[PBEsol + dilute-defect thermodynamics] Ni5Al3 [Cmmm, No. 65], Ni(Al) center, 2-fold Wyckoff position with mmm symmetry, in the setting with a < b (remark: not checked against measurements): apparent defect formation energy at 300 °C, stoichiometric composition = 0.44 eV, E_f^eff (300 °C, 0.2 at.% excess Al) = 0.88 eV, E_f^eff (300 °C, 0.2 at.% excess Ni) = 0.00 eV